Computed values

At the r2SCAN meta-GGA level, Mn3Fe2B2 (Amm2) shows a calculated density of 7.02 g/cc, an E<sub>compound</sub> − E<sub>competing</sub> phases of 79 meV atom⁻¹, a crystal binding energy relative to isolated atoms of 4.67 eV atom⁻¹ and a total density of states (TDOS) at E<sub>F</sub> of 0.52 per eV per atom.
At the r2SCAN meta-GGA level, the europium tin phosphide EuSnP (#129) shows a shear modulus G of 34 GPa and an elastic modulus of 84 GPa.